Computed values

Formula; Symmetry; System; Functional; Remark; Result
ZnO; -; Pdᵢ migration, path: the lowest for long-range travel within one plane, charge +1; DFT-r2SCAN; "a rival form or path lies close; the supercell may bias an open shell's anisotropy; not checked against measurements"; "migration barrier at a hydrostatic volume change of -1.5% 0.538 eV; migration barrier at a hydrostatic volume change of +1.5% 0.520 eV; migration barrier at -2% biaxial strain in the (001) plane 0.660 eV; migration barrier at +2% biaxial strain in the (001) plane 0.471 eV; migration barrier at -1% strain under uniaxial stress along [100] in the most favourable orientation 0.504 eV; migration barrier at +1% strain under uniaxial stress along [100] in the most favourable orientation 0.495 eV"
zinc-blende GaP; F-43m; Sb migration by the interstitial mechanism, path: the lowest for long-range travel, charge -1; DFT-r2SCAN; "a rival form or path lies close; not checked against measurements"; "migration barrier at a hydrostatic volume change of -1.5% 1.771 eV; migration barrier at a hydrostatic volume change of +1.5% 1.812 eV; migration barrier at -2% biaxial strain in the (001) plane in the most favourable orientation 1.780 eV; migration barrier at +2% biaxial strain in the (001) plane in the most favourable orientation 1.834 eV; migration barrier at -1% strain under uniaxial stress along [110] in the most favourable orientation 1.709 eV; migration barrier at +1% strain under uniaxial stress along [110] in the most favourable orientation 1.806 eV"
θ-TaN; -; diffusion of the P(N)-V(N) complex, path: the lowest for long-range travel within one plane; DFT-PBEsol; "a rival form or path lies close; a doubtful electronic state; not checked against measurements"; "migration barrier at a hydrostatic volume change of -1.5% 4.567 eV; migration barrier at a hydrostatic volume change of +1.5% 4.494 eV; migration barrier at -2% biaxial strain in the (001) plane 4.663 eV; migration barrier at +2% biaxial strain in the (001) plane 4.330 eV; migration barrier at -1% strain under uniaxial stress along [100] in the most favourable orientation 4.477 eV; migration barrier at +1% strain under uniaxial stress along [100] in the most favourable orientation 4.474 eV"
hexagonal La₂O₃; #164; diffusion of the Sc(La)-V(La) complex, path: the lowest for long-range travel within one plane, charge -3; DFT-r2SCAN; "a rival form or path lies close; not checked against measurements"; "migration barrier at a hydrostatic volume change of -1.5% 1.822 eV; migration barrier at a hydrostatic volume change of +1.5% 1.692 eV; migration barrier at -2% biaxial strain in the (001) plane 1.945 eV; migration barrier at +2% biaxial strain in the (001) plane 1.524 eV; migration barrier at -1% strain under uniaxial stress along [100] in the most favourable orientation 1.590 eV; migration barrier at +1% strain under uniaxial stress along [100] in the most favourable orientation 1.642 eV"